Calculated properties

When a triangle-shaped ruthenium nanoisland containing 15 atoms on the (0001) terrace of hexagonal elemental ruthenium (Ru) [P63/mmc] (non-reconstructed, single atomic layer continuing the substrate stacking, 6×6 surface unit cell, B-step terminated (triangular microfacets)) is calculated with PBEsol, the energy gain upon relaxation is 2.24 eV, the average bond distance d_avg within the island is 2.608 angstrom and the average vertical distance above the clean terrace plane is 2.03 angstrom.